Simulation summary

Task: estimate the r²SCAN+SOC result for the (010) surface of NbTi5C6 (C2/m) (9.2 Å film) (remark: doubtful: it includes the strain energy of another functional's geometry).
Answer: surface energy 3.8 J/m²

Task: estimate the PBEsol result for a (100)-oriented ScNiSn surface (Pnma) (13.2 Å thick layer).
Answer: surface energy 1.7 J/m²